First-principles data

Calculations on the (W_{Hf}–Ca_{Hf}) defect complex in baddeleyite-type HfO2 (charge -2, spin 1, about C1 symmetry, nucleus: W with 7 O at 1.97 to 2.21 Å, part of the defect and with the most spin) with HSE (remark: transition-metal guests' couplings missed their lab check; much of the isotropic part may be the PAW potential's error; the PAW potential made test molecules' isotropic parts too large; the orbital term is left out, and may be large; the isotropic part lacks core polarization; in a test radical the isotropic part was over 25% off the all-electron value) yield a principal ¹⁸³W hyperfine value (smallest in size) of -157 MHz, a principal ¹⁸³W hyperfine value (middle in size) of -179 MHz and a principal ¹⁸³W hyperfine value (largest in size) of -198 MHz.

Calculations on the (Vac_{O}–W_{Hf}) defect complex in ordered Hf0.5Zr0.5O2 (Pc, No. 7) (polar orthorhombic phase, Hf and Zr in alternate (001) planes, charge +1, spin 1/2, on the O site with 2 Hf and 2 Zr at a mean 2.19 Å, about C1 symmetry, nucleus: W with 6 O at 1.94 to 2.16 Å, part of the defect and with the most spin) with HSE (remark: transition-metal guests' couplings missed their lab check; much of the isotropic part may be the PAW potential's error; the PAW potential made test molecules' isotropic parts too large; the orbital term is left out, and may be large; the isotropic part lacks core polarization; in a test radical the isotropic part was over 25% off the all-electron value) yield a principal ¹⁸³W hyperfine value (smallest in size) of -119 MHz, a principal ¹⁸³W hyperfine value (middle in size) of -122 MHz and a principal ¹⁸³W hyperfine value (largest in size) of -217 MHz.